First-principles data

acetic acid adsorbed on Si0.5Ge0.5(100)-(2×1), with one H on each dimer atom, coverage 0.82 per nm², intact
functional: r2SCAN+rVV10
remark: one random arrangement of the alloy; at best metastable, as a reacted form is lower in r2SCAN+rVV10
shortest nonbonded distance from adsorbate O to surface Ge: 3.16 Å
largest change in C-O bond length on adsorption: -0.010 Å
largest change in C-C bond length on adsorption: -0.002 Å
largest change in O-H bond length on adsorption: 0.002 Å

SiO2 on the polar faces of 4H-SiC (model 3), C atom (bonded to 1 F at 1.43 Å and 3 Si at 1.88 to 1.90 Å; bonded to the added F; 0.8 Å into the 4H-SiC from the interface at the C face (000-1) of 4H-SiC) at a C dangling bond (backed by three Si) with added F (charge -2; 0.1 Å into the 4H-SiC from the interface at the C face (000-1) of 4H-SiC) in a stack
functional: HSE06 ΔSCF
remark: atoms' shifts narrowly missed their lab check; one small model of the interface
core-level C 1s binding-energy shift (relative to the mean line inside the 4H-SiC without the defect): 1.10 eV

clean Si(001)-2×1, reaction SiH2(g) → SiH2* (addition to dangling bonds; the Si atom bridges the two sites) at neighbouring atoms of two dimers in one row (bare Si and bare Si), 2.36 nm² cell
functional: HSE06-D3(BJ)//r2SCAN+rVV10
remark: not checked against measurements; a state with two lone dangling bonds may have a lower, spin-polarized form; a structure isn't fully relaxed
reaction energy (from the separated reactants to the product): -3.61 eV

Li2Ni12P7 (P-6), r2SCAN structure
functional: LAK
mean Fermi velocity: 2.84 ×10⁵ m/s

single Ru adatom at a B step (with a triangular microfacet) of fcc Co(111)
functional: r2SCAN+rVV10
energy at the step's foot relative to the terrace: -0.765 eV

the reaction SiBr2I* → SiBrI* + Br* on Si-terminated hexagonal MoSi2(10-11)
functional: optB88-vdW//rev-vdW-DF2
remark: the same calculation in rev-vdW-DF2 missed its lab check; the surface itself rearranges
activation barrier from the adsorbed reactant: 0.30 eV

beta-trisilicon tetranitride (P6$_3$/m), La replacing Si (La$_{\mathrm{Si}}$), charge -1, La relaxed off the site, like an interstitial beside a vacancy, no free-carrier scattering, averaged over directions
functional: r2SCAN + T-matrix and Boltzmann transport
remark: this method missed its lab check on dopants that give free carriers; the defect's scattering is probably a little low; this method makes the pure crystal's conductivity far too high; a defect's relative effect may be much too large
threshold defect concentration (lowering the lattice thermal conductivity at 300 K by 10%): 2.1e+18 cm⁻³
threshold defect concentration (lowering the lattice thermal conductivity at 300 K by 50%): 2.7e+19 cm⁻³

free-standing ($\bar{1}$11) slab of monoclinic (P21/c) ZrO$_2$ with 5 cation layers, with 4 × (O added as a peroxide) on each face per 44 Å² cell
functional: r2SCAN+rVV10
remark: not checked against measurements; the k-mesh can miss a band edge
ionisation energy (mean of both faces): 7.39 eV
electron affinity (mean of both faces): 4.61 eV
calculated band gap (counting any surface states): 2.79 eV